DFT results

With PBE, we obtain for the (100) surface of monoclinic InGaO3 in C2/m (19.4 Å film) a surface energy of 0.40 J m-2.
With SevenNet-0 (machine-learned potential), we obtain for the (001) surface of NiBi2 in C2/m (5.5 Å film) a surface energy of 0.26 J m-2.
Calculations on the (11-20) surface of delafossite PdCoO2 in R-3m (4.3 Å film) with PBEsol (remark: doubtful: it includes the strain energy of another functional's geometry) yield a surface energy of 1.78 J m-2.
Calculations on the O3-potassium chromium disulfide(11-20) surface (thickness t = 3.6 Å) with CHGNet 0.3.0 (machine-learned potential) yield a surface energy of 0.11 J m-2.
Calculations on the Ir2TaZrSi2(100) surface in Pmn21 (thickness t = 3.9 Å) with r²SCAN (remark: doubtful: it includes the strain energy of another functional's geometry) yield a surface energy of 2.45 J m-2.
With RPBE, we obtain for the InNiAg(100) surface in I4mm (thickness t = 6.3 Å) a surface energy of 0.73 J m-2.
Calculations on the Zn2Mg3O5(100) surface in C2/m (thickness t = 8.6 Å) with PBE (remark: doubtful: it includes the strain energy of another functional's geometry) yield a surface energy of 2.62 J m-2.
With r²SCAN, we obtain for the (11-20) surface of HgZn4Se3Te2 in R3m (6.2 Å film) a surface energy of 0.27 J m-2.
With r²SCAN, we obtain for the (001) surface of δ′-Ti2N in I41/amd (6.6 Å film) (remark: doubtful: it includes the strain energy of another functional's geometry) a surface energy of 2.00 J m-2.
With PET-OMAD-S (machine-learned potential), we obtain for the rock-salt tin selenide(110) surface (thickness t = 6.3 Å) a surface energy of 0.58 J m-2.
With PBEsol, we obtain for the (010) surface of GeSi2C2Sn in Cm (3.4 Å film) a surface energy of 0.93 J m-2.
Calculations on the NbZrN2(11-20) surface in P-6m2 (thickness t = 4.6 Å) with MACE-MPA-0 (machine-learned potential) yield a surface energy of 2.20 J m-2.
Calculations on the L12 Ni3Mn(111) surface (thickness t = 6.2 Å) with LDA (remark: doubtful: it includes the strain energy of another functional's geometry) yield a surface energy of 2.63 J m-2.
Calculations on the LaLu(11-20) surface in P-6m2 (thickness t = 10.6 Å) with PBEsol yield a surface energy of 0.97 J m-2.
With PBEsol, we obtain for the ZnMg3O4(110) surface in P4/mmm (thickness t = 6.3 Å) a surface energy of 0.94 J m-2.
With PET-OMat-S (machine-learned potential), we obtain for the orthorhombic nickel monosilicide(001) surface in Pnma (thickness t = 11.0 Å) a surface energy of 1.81 J m-2.
Calculations on the Ti2ZrC(11-20) surface in P63/mmc (thickness t = 4.5 Å) with PW91 (remark: doubtful: it includes the strain energy of another functional's geometry) yield a surface energy of 2.29 J m-2.
Calculations on the (010) surface of Nb2AsP in Imm2 (8.5 Å film) with SCAN (remark: doubtful: it includes the strain energy of another functional's geometry) yield a surface energy of 2.68 J m-2.
Calculations on the AlScY2N4(11-20) surface in R3m (thickness t = 6.6 Å) with MACE-MPA-0 (machine-learned potential) yield a surface energy of 1.56 J m-2.
Calculations on the (010) face of copper dialuminide (CuAl2) in Cmmm (thickness t = 17.4 Å) with PBEsol yield a surface energy of 1.25 J m-2.
Calculations on the hcp nickel(0001) surface in P63/mmc (thickness t = 8.0 Å) with LDA yield a surface energy of 2.41 J m-2. In the lab, Ni (Fm-3m) shows a mean surface energy of 1.9 J/m² (at high temperature, weighted wire creep).
Calculations on the NiCoFe(100) surface in I4mm (thickness t = 6.1 Å) with LDA (remark: doubtful: it includes the strain energy of another functional's geometry) yield a surface energy of 3.39 J m-2.
With LDA, we obtain for the Pd2CaAs2(100) surface in I4/mmm (thickness t = 6.4 Å) (remark: doubtful: it includes the strain energy of another functional's geometry) a surface energy of 1.02 J m-2.
Calculations on the (001) face of hafnium titanate (HfTiO4) in P2/c (thickness t = 10.1 Å) with SevenNet-l3i5 (machine-learned potential) yield a surface energy of 1.03 J m-2.
With PBE, we obtain for the (001) face of dinickel germanide (Ni2Ge) in Pnma (thickness t = 14.5 Å) a surface energy of 1.55 J m-2.
With MACE-MPA-0 (machine-learned potential), we obtain for the Pt2SeTe3(010) surface in Cm (thickness t = 4.0 Å) a surface energy of 0.37 J m-2.
With PET-OMat-S (machine-learned potential), we obtain for the kagome iron germanide(10-10) surface (thickness t = 15.6 Å) a surface energy of 1.25 J m-2.
Calculations on the PdCoFe2(110) surface in P4/mmm (thickness t = 5.7 Å) with revPBE (remark: doubtful: it includes the strain energy of another functional's geometry) yield a surface energy of 1.94 J m-2.
With r²SCAN, we obtain for the Sn3Si2CGe4(100) surface in Imm2 (thickness t = 8.0 Å) (remark: doubtful: it includes the strain energy of another functional's geometry) a surface energy of 0.97 J m-2.
With r²SCAN, we obtain for the TiSc2SiO7(010) surface in Cm (thickness t = 13.0 Å) a surface energy of 1.39 J m-2.
Calculations on the (111) surface of CeB6 in Pm-3m (7.1 Å film) with r²SCAN (remark: doubtful: it includes the strain energy of another functional's geometry) yield a surface energy of 1.48 J m-2.
Calculations on the PdCs2I6(100) surface in I4/mmm (thickness t = 13.3 Å) with CHGNet 0.3.0+D3(BJ) (machine-learned potential) yield a surface energy of 0.19 J m-2.